1. platinum germanide Pt5Ge (space group C2/m), (1 1 0) face, 13.4 Å thick: HSE06 theoretical energy band gap 0.00 eV
2. RbAmCO5 (space group P63/mmc), neutral missing O atom (4-fold site), 48 atoms per supercell: PBEsol net μ_spin per cell 26 μB
3. PbFCl-type GdOCl: r2SCAN volume per atom 17.4 A^3/atom
4. strontium molybdenum nickel phosphide SrMoNiP2 (space group I-4m2): PBEsol volume per atom 17.9 A^3/atom
5. erbium silver telluride ErAgTe2 (space group P-421m): PBEsol DOS within ~0.2 eV of E_F 1.559 states/eV per atom, spin polarisation in the vicinity of the Fermi level -77.97 %, highest spin magnetic moment among all atomic sites 2.561 μB
6. majindeite (Mg2Mo3O8), Cd incorporated on the Mo sublattice, 1 out of 6: HSE06 (remark: doubtful: this method may have relaxed the cell to another structure than the given one) theoretical largest gap near E_F 1.684 eV, theoretical electronic gap between occupied and empty levels 1.684 eV
7. zirconium aluminum carbide Zr6AlC4 (space group P21/m), neutral missing C atom (site 1 of 2), 44 atoms per supercell: r2SCAN DOS within ~0.4 eV of E_F 0.377 states/eV per atom
8. Sr-Mg-Al compound Sr3Mg2Al4 (space group C2/m), (1 1 0) face, 8.8 Å thick: PBEsol specific surface energy 0.58 J/m2
9. niobium sulfide Nb5S2 (space group P-1), neutral missing Nb atom (4-fold site), 28 atoms per supercell: r²SCAN+D3(BJ) DOS within ~0.4 eV of E_F 0.666 states/eV per atom
10. barium molybdenum iron phosphide BaMoFeP2 (space group I-4m2), (1 0 0) face, 3.9 Å thick: PBEsol E_vac − E_F 4.13 eV
11. Hf4GaGeC2 (space group P-6m2): PBEsol DOS within ~0.4 eV of E_F 0.313 states/eV per atom
12. Cu2Ni3Ge2 (space group R-3m): LDA volume per atom 11.6 A^3/atom